First-principles data

Calculations on tetragonal Cs2PtF4Cl2 (I4/mmm) with PBEsol yield a static dielectric constant of 6.8.
With HSE06, we obtain for the neutral Ti vacancy in cubic TiW3 (Fm-3m) (32-atom cell) an electronic DOS in a window of about ±0.4 eV centered on the Fermi energy of 0.616 states/eV per atom.
With r2SCAN, we obtain for the (110) face of cubic BAs (22.0 Å film) an average nearest-neighbor distance of 2.057 Å, a distance between the top and bottom atomic planes of the slab of 20.64 Å and a minimum atomic pair distance r_min of 2.000 Å.
With r2SCAN+rVV10, we obtain for Nb substituting for Mo in rhombohedral Mo3S4 (R-3) (1 in 12) a substitution energy of -0.73 eV.
Calculations on a (100) thin film of Ru5Rh (about 12 Å thick ({10-11} on the underlying hexagonal axes)) with PBEsol yield a lattice constant a of 2.689 Å, a b of 9.708 Å, an average nearest-neighbor distance of 2.577 Å and a thickness d from the bottommost to the topmost atom of 10.38 Å.
Calculations on Si substituting for O in rhombohedral KNbO3 (R3m) (1 in 21) with PBEsol yield a net spin magnetisation per cell of 2 μ_B and a maximum local spin moment of 0.656 μ_B.
Calculations on Zn substituting for Mn (next to 2 Ir and 10 Mn) in hexagonal Mn5Ir (P-62m) (1 in 30) with HSE03 yield an electronic DOS in a window of about ±0.4 eV centered on the Fermi energy of 0.920 states/eV per atom.
With r2SCAN, we obtain for the neutral Y vacancy in cubic YCu6O8 (Fm-3m) (60-atom cell) a mean radial displacement of the defect's first coordination shell (positive outward) of -0.028 Å and a maximum change in position of a host atom of 0.063 Å.
With vdW-DF3-opt1, we obtain for a neutral H interstitial in tetragonal Nb14WZn (P4/mmm) (32-atom cell) an electronic DOS in a window of about ±0.4 eV centered on the Fermi energy of 1.018 states/eV per atom.
With MACE-MPA-0+D3(BJ) (machine-learned potential), we obtain for trigonal Cd4AlZn7S12 (P3m1) (middle pair) a pair association energy (negative favors association) of 0.408 eV.
With SCAN+rVV10, we obtain for the (010) face of orthorhombic ZrIr6Al5 (Cmmm) (6.3 Å film) an electronic DOS in a window of about ±0.2 eV centered on the Fermi energy of 0.752 states/eV per atom.
Calculations on Li substituting for Mg (site 2 of 2) in monoclinic Mg2SnZnO4 (Pm) (25% Li) with r2SCAN yield a lattice constant a of 5.380 Å, a b of 3.322 Å, a unit-cell parameter c of 5.923 Å, an average nearest-neighbor distance at the 4-coordinate dopant site of 2.272 Å and a volumetric strain based on volume per atom of -1.607 %.
Calculations on a (10-10) film of Na3Ba3As2Bi (about 7 Å thick (on the ordered crystal's own axes)) with optB88-vdW yield an electron affinity of 2.28 eV.
With r2SCAN, we obtain for KYSiSe3S (P21) a conduction-band effective mass of 1.13 m₀.
With PBEsol, we obtain for the (100) face of tetragonal SrCu2SiS4 (I-42m) (15.3 Å film) a valence band maximum below the vacuum level of 4.79 eV.
Calculations on Nb substituting for V in B2 VRu (Pm-3m) (1 in 16) with r2SCAN+rVV10 yield an electronic DOS in a window of about ±0.4 eV centered on the Fermi energy of 1.414 states/eV per atom.
With PBEsol, we obtain for cubic ScCoNiGa (F-43m) an electronic DOS in a window of about ±0.4 eV centered on the Fermi energy of 0.637 states/eV per atom, a spin polarisation of the electronic states near the Fermi level of 3.60 % and a maximum local spin moment of 0.550 μ_B.
Calculations on a sheet of SnGeSb4Te8 (C2/m) (2 layers) with r2SCAN+rVV10 yield a conduction-band effective mass of 0.09 m₀.
With PBEsol, we obtain for tetragonal BaCuAg2In (I4mm) an atomic volume of 23.4 Å^3/atom.
Calculations on As substituting for Se in In2TeSe (Cm) (1 in 9) with HSE06+D3(BJ) (remark: doubtful) yield a net spin magnetisation per cell of 0.500 μ_B and a maximum local spin moment of 0.103 μ_B.
Calculations on Y4Ag2InGa (R-3m) with HSE06 yield a computed band gap of 0.00 eV.
Calculations on the (101) face of tetragonal VSn (I4/mmm) (12.4 Å film) with BEEF-vdW yield a work function φ of 3.96 eV.
Calculations on a neutral H interstitial in hexagonal NiCu15 (P-6m2) (48-atom cell) with optB88-vdW yield an electronic DOS in a window of about ±0.4 eV centered on the Fermi energy of 0.329 states/eV per atom.
With r2SCAN, we obtain for orthorhombic Sc4C2STe (Amm2) a lattice constant a of 12.60 Å, a b of 3.504 Å, a unit-cell parameter c of 6.068 Å, a volumetric mass density of 4.507 g cm⁻³, an average nearest-neighbor distance of 2.462 Å and a Te–neighbour distance averaged over the 6 closest atoms of 2.964 Å.